compound, space group, theory, result
triclinic NiPt2Cu4, "P1, No. 1", r²SCAN, "electrons per atom (filled shells, Ni 3d) 8.9; band centre from the Fermi level (filled shells, Ni 3d) -1.54 eV; electrons per atom (filled shells, Pt 5d) 9.1; band centre from the Fermi level (filled shells, Pt 5d) -3.48 eV; electrons per atom (filled shells, Cu 3d) 9.8; band centre from the Fermi level (filled shells, Cu 3d) -2.64 eV"
triclinic C30H32N6NiO4P2S4, "P-1, No. 2", r2SCAN+rVV10, "electrons per atom (filled shells, C 2p) 2.7; band centre from the valence band top (filled shells, C 2p) -5.90 eV; electrons per atom (filled shells, P 3p) 1.7; band centre from the valence band top (filled shells, P 3p) -5.88 eV; electrons per atom (filled shells, O 2p) 4.4; band centre from the valence band top (filled shells, O 2p) -5.43 eV"
tetragonal Ca2MgGa7, "P-4m2, No. 115", r²SCAN, "electrons per atom (filled shells, Ga 4s) 1.1; band centre from the Fermi level (filled shells, Ga 4s) -6.88 eV; electrons per atom (filled shells, Ga 4p) 2.5; band centre from the Fermi level (filled shells, Ga 4p) -3.39 eV"
monoclinic CeCm5N6, "C2/m, No. 12", r²SCAN, "electrons per atom (filled shells, Cm 5f) 7.1; band centre from the Fermi level (filled shells, Cm 5f) -2.87 eV; electrons per atom (filled shells, N 2p) 4.0; band centre from the Fermi level (filled shells, N 2p) -2.99 eV"
orthorhombic PdPtCuIn, "Pmmm, No. 47", r²SCAN, "electrons per atom (filled shells, Pd 4d) 9.4; band centre from the Fermi level (filled shells, Pd 4d) -3.11 eV; electrons per atom (filled shells, Pt 5d) 9.1; band centre from the Fermi level (filled shells, Pt 5d) -3.17 eV; electrons per atom (filled shells, Cu 3d) 9.7; band centre from the Fermi level (filled shells, Cu 3d) -2.55 eV"
orthorhombic PtCu2AuZn4, "Pmm2, No. 25", r²SCAN, "electrons per atom (filled shells, Zn 3d) 10; band centre from the Fermi level (filled shells, Zn 3d) -7.78 eV"
tetragonal PrPdSb2, "P4/nmm, No. 129", r2SCAN+rVV10, "electrons per atom (filled shells, Sb 5p) 3.4; band centre from the Fermi level (filled shells, Sb 5p) -2.92 eV"
tetragonal Ti2NiGa, "P4/mmm, No. 123", r²SCAN, "electrons per atom (filled shells, Ti 3d) 3.0; band centre from the Fermi level (filled shells, Ti 3d) -1.83 eV; electrons per atom (filled shells, Ni 3d) 8.8; band centre from the Fermi level (filled shells, Ni 3d) -2.39 eV; electrons per atom (filled shells, Ga 4s) 1.1; band centre from the Fermi level (filled shells, Ga 4s) -6.94 eV"
tetragonal SrZnIn6, "P4/mmm, No. 123", r²SCAN, "electrons per atom (filled shells, Zn 3d) 10; band centre from the Fermi level (filled shells, Zn 3d) -7.82 eV; electrons per atom (filled shells, In 5s) 1.2; band centre from the Fermi level (filled shells, In 5s) -5.89 eV; electrons per atom (filled shells, In 5p) 2.3; band centre from the Fermi level (filled shells, In 5p) -3.25 eV"
rhombohedral PrAlO3, "R-3c, No. 167", r²SCAN, "electrons per atom (filled shells, Pr 5d) 1.2; band centre from the valence band top (filled shells, Pr 5d) -2.58 eV; electrons per atom (filled shells, Al 3p) 0.6; band centre from the valence band top (filled shells, Al 3p) -3.88 eV; electrons per atom (filled shells, O 2p) 5.0; band centre from the valence band top (filled shells, O 2p) -2.16 eV"
monoclinic Eu2Pd2In, "C2/c, No. 15", r²SCAN, "electrons per atom (filled shells, Eu 5d) 1.5; band centre from the Fermi level (filled shells, Eu 5d) -2.35 eV; electrons per atom (filled shells, Eu 4f) 6.8; band centre from the Fermi level (filled shells, Eu 4f) -0.36 eV; electrons per atom (filled shells, Pd 4d) 9.3; band centre from the Fermi level (filled shells, Pd 4d) -3.06 eV"
Eu5Cr2O12, C2/m, r²SCAN, "electrons per atom (filled shells, O 2p) 4.8; band centre from the Fermi level (filled shells, O 2p) -2.94 eV"
orthorhombic Ba2AgGe3, "Fddd, No. 70", r²SCAN, "electrons per atom (filled shells, Ge 4p) 3.4; band centre from the Fermi level (filled shells, Ge 4p) -2.51 eV"
cubic YAgZnAl, "F-43m, No. 216", r²SCAN, "electrons per atom (filled shells, Y 4d) 2.7; band centre from the Fermi level (filled shells, Y 4d) -2.77 eV; electrons per atom (filled shells, Ag 4d) 9.7; band centre from the Fermi level (filled shells, Ag 4d) -5.79 eV; electrons per atom (filled shells, Zn 3d) 9.9; band centre from the Fermi level (filled shells, Zn 3d) -7.89 eV"
monoclinic Sr3BiAs, "P21/c, No. 14", r2SCAN+rVV10, "electrons per atom (filled shells, As 4p) 4.9; band centre from the valence band top (filled shells, As 4p) -1.12 eV"
rhombohedral Ba8Bi3PI4, "R-3m, No. 166", r2SCAN+rVV10, "electrons per atom (filled shells, Ba 5p) 6.0; band centre from the valence band top (filled shells, Ba 5p) -13.45 eV; electrons per atom (filled shells, Bi 6s) 1.8; band centre from the valence band top (filled shells, Bi 6s) -9.05 eV; electrons per atom (filled shells, Bi 6p) 5.0; band centre from the valence band top (filled shells, Bi 6p) -0.53 eV"
tetragonal La2Ge2Bi, "P4/mbm, No. 127", r2SCAN+rVV10, "electrons per atom (filled shells, La 5d) 2.1; band centre from the Fermi level (filled shells, La 5d) -2.45 eV; electrons per atom (filled shells, La 4f) 0.2; band centre from the Fermi level (filled shells, La 4f) -1.60 eV; electrons per atom (filled shells, Ge 4s) 1.4; band centre from the Fermi level (filled shells, Ge 4s) -8.40 eV"
orthorhombic CsLiCdP2O7, "Pmc21, No. 26", r²SCAN, "electrons per atom (filled shells, O 2p) 5.1; band centre from the valence band top (filled shells, O 2p) -2.58 eV"
HPOF2, Pbca, r2SCAN+rVV10, "electrons per atom (filled shells, F 2p) 5.5; band centre from the valence band top (filled shells, F 2p) -4.53 eV"
Tl8HgO4, C2/m, r2SCAN+rVV10, "electrons per atom (filled shells, O 2p) 4.9; band centre from the Fermi level (filled shells, O 2p) -2.92 eV"
orthorhombic Sc6RhAg5, "Cmmm, No. 65", r²SCAN, "electrons per atom (filled shells, Sc 3d) 1.8; band centre from the Fermi level (filled shells, Sc 3d) -1.87 eV; electrons per atom (filled shells, Rh 4d) 8.4; band centre from the Fermi level (filled shells, Rh 4d) -2.67 eV; electrons per atom (filled shells, Ag 4d) 9.7; band centre from the Fermi level (filled shells, Ag 4d) -5.39 eV"
monoclinic CaPdF4, "P21/c, No. 14", r²SCAN, "electrons per atom (filled shells, Pd 4d) 8.3; band centre from the valence band top (filled shells, Pd 4d) -1.62 eV; electrons per atom (filled shells, F 2p) 5.7; band centre from the valence band top (filled shells, F 2p) -3.70 eV"
rhombohedral YAc3O6, "R-3, No. 148", r²SCAN, "electrons per atom (filled shells, Y 4d) 1.2; band centre from the valence band top (filled shells, Y 4d) -1.70 eV; electrons per atom (filled shells, Ac 6d) 1.1; band centre from the valence band top (filled shells, Ac 6d) -1.64 eV; electrons per atom (filled shells, Ac 5f) 0.4; band centre from the valence band top (filled shells, Ac 5f) -1.15 eV"
Co2ZnSi, Fm-3m, r²SCAN, "electrons per atom (filled shells, Co 3d) 8.1; band centre from the Fermi level (filled shells, Co 3d) -2.00 eV; electrons per atom (filled shells, Zn 3d) 9.9; band centre from the Fermi level (filled shells, Zn 3d) -7.79 eV; electrons per atom (filled shells, Si 3p) 3.3; band centre from the Fermi level (filled shells, Si 3p) -5.02 eV"